First-principles data

the reactant complex of the gas-phase ligand exchange IrF6 + BCl3 → IrClF5 + BCl2F, quartet
functional: ωB97X-D3(BJ)
r_Ir–F (bond cleaved in the reaction): 2.13 angstrom
Ir–F Mayer BO (bond cleaved in the reaction): 0.25
r_B–Cl (bond cleaved in the reaction): 1.88 angstrom
B–Cl Mayer BO (bond cleaved in the reaction): 0.92
Ir–Cl separation for the bond created by the reaction: 3.78 angstrom
Mayer bond order (MBO) of the Ir–Cl bond created during the reaction: 0.00

gaseous IrF(CO)3, name: tricarbonylfluoroiridium
functional: ωB97X-D3(BJ)
interatomic distance d(Ir-F): 1.962 angstrom
length of the shortest bond between central Ir and ligand C: 1.851 angstrom
largest Ir–C separation between centre and ligand: 1.952 angstrom
narrowest C–Ir–C angle: 91 degrees
largest angle subtended at Ir by two C atoms: 178 degrees
smallest C–Ir–F bond angle: 89 degrees

gas-phase protonolysis TS for IrF₆ + N₂H₄ → Ir(NH₂NH)F₅ + HF, doublet path, step 1 of 2
functional: ωB97X-D3(BJ)
remark: spin-contaminated
r_Ir–F (bond cleaved in the reaction): 2.19 angstrom
Ir–F Mayer BO (bond cleaved in the reaction): 0.30
r_H–N (bond cleaved in the reaction): 1.53 angstrom
H–N Mayer BO (bond cleaved in the reaction): 0.18
Ir–N separation for the bond created by the reaction: 2.82 angstrom
Mayer bond order (MBO) of the Ir–N bond created during the reaction: 0.46

transition structure for formation of Ir(C₂H₅)F₅ and Al(C₂H₅)₂F via gas-phase ligand exchange of IrF₆ with Al(C₂H₅)₃, quartet path, step 1 of 2
functional: ωB97X-D3(BJ)
r_Ir–F (bond cleaved in the reaction): 2.01 angstrom
Ir–F Mayer BO (bond cleaved in the reaction): 0.40
r_Al–C (bond cleaved in the reaction): 2.29 angstrom
Al–C Mayer BO (bond cleaved in the reaction): 0.52
Ir–C separation for the bond created by the reaction: 4.32 angstrom
Mayer bond order (MBO) of the Ir–C bond created during the reaction: 0.00

vapor-phase ligand metathesis of IrF₆ with AlH(CH₃)₂ giving IrHF₅ and Al(CH₃)₂F
functional: ωB97X-D3(BJ)
first reactant's reacting Ir–F bond length: 1.83 angstrom
Mayer's bond order for the reacting iridium-fluorine bond in the first-listed reactant: 0.96
first reactant's Hirshfeld charge on iridium: 0.87 e
separation between the Al and H atoms of the second reactant's reacting bond: 1.59 angstrom
Mayer bond order (MBO) of the reactive Al–H bond in the second reactant: 0.94
aluminum partial charge in reactant 2 (Hirshfeld scheme): 0.55 e

precursor complex in the gas-phase ligand metathesis of IrF₆ with Al(CH₃)₂Cl giving IrClF₅ and Al(CH₃)₂F, on the quartet potential energy surface
functional: ωB97X-D3(BJ)
r_Ir–F (bond cleaved in the reaction): 2.06 angstrom
Ir–F Mayer BO (bond cleaved in the reaction): 0.32
r_Al–Cl (bond cleaved in the reaction): 2.09 angstrom
Al–Cl Mayer BO (bond cleaved in the reaction): 1.23
Ir–Cl separation for the bond created by the reaction: 5.10 angstrom
Mayer bond order (MBO) of the Ir–Cl bond created during the reaction: 0.00

gaseous IrFCl2, name: dichlorofluoroiridium
functional: ωB97X-D3(BJ)
interatomic distance d(Ir-F): 1.853 angstrom
length of the shortest bond between central Ir and ligand Cl: 2.172 angstrom
largest Ir–Cl separation between centre and ligand: 2.181 angstrom
bond angle ∠(Cl–Ir–Cl): 102 degrees
smallest Cl–Ir–F bond angle: 99 degrees
largest Cl–Ir–F bond angle: 158 degrees

gaseous IrF4⁻, triplet, anion of: iridium tetrafluoride
functional: ωB97X-D3(BJ)
iridium–fluorine distance (centre to ligand): 1.908 angstrom
narrowest F–Ir–F angle: 87 degrees
largest angle subtended at Ir by two F atoms: 180 degrees

the reactant complex of the gas-phase protolysis IrF6 + HI → IrF5I + HF, quartet
functional: ωB97X-D3(BJ)
r_Ir–F (bond cleaved in the reaction): 1.96 angstrom
Ir–F Mayer BO (bond cleaved in the reaction): 0.53
r_H–I (bond cleaved in the reaction): 1.62 angstrom
H–I Mayer BO (bond cleaved in the reaction): 0.96
Ir–I separation for the bond created by the reaction: 3.58 angstrom
Mayer bond order (MBO) of the Ir–I bond created during the reaction: 0.04

gaseous IrF2(NH2), name: amidodifluoroiridium
functional: ωB97X-D3(BJ)
iridium–fluorine distance (centre to ligand): 1.847 angstrom
interatomic distance d(Ir-N): 1.790 angstrom
bond angle ∠(F–Ir–F): 128 degrees
F–Ir–N valence angle: 116 degrees

gaseous IrF4, name: iridium tetrafluoride
functional: ωB97X-D3(BJ)
iridium–fluorine distance (centre to ligand): 1.836 angstrom
narrowest F–Ir–F angle: 90 degrees
largest angle subtended at Ir by two F atoms: 180 degrees

precursor complex in the gas-phase ligand metathesis of IrF₆ with Al(C₂H₅)₃ giving Ir(C₂H₅)F₅ and Al(C₂H₅)₂F, on the quartet potential energy surface
functional: ωB97X-D3(BJ)
r_Ir–F (bond cleaved in the reaction): 2.00 angstrom
Ir–F Mayer BO (bond cleaved in the reaction): 0.45
r_Al–C (bond cleaved in the reaction): 1.95 angstrom
Al–C Mayer BO (bond cleaved in the reaction): 1.10
Ir–C separation for the bond created by the reaction: 4.09 angstrom
Mayer bond order (MBO) of the Ir–C bond created during the reaction: 0.00

gas-phase protolytic ligand exchange between IrF₆ and CH₃CH(CH₃)OH forming Ir(CH₃CH(CH₃)O)F₅ and HF
functional: ωB97X-D3(BJ)
first reactant's reacting Ir–F bond length: 1.83 angstrom
Mayer's bond order for the reacting iridium-fluorine bond in the first-listed reactant: 0.96
first reactant's Hirshfeld charge on iridium: 0.87 e
separation between the H and O atoms of the second reactant's reacting bond: 0.96 angstrom
Mayer bond order (MBO) of the reactive H–O bond in the second reactant: 0.98